Simulation summary

r2SCAN meta-GGA gives ScVO4 (scandium orthovanadate) in C2/m, no. 12 a mean distance from the Sc site to its 6 nearest neighbours of 2.090 Å. r2SCAN meta-GGA predicts that wolframite-type scandium orthoniobate has a mean distance from the Sc site to its 6 nearest neighbours of 2.125 Å.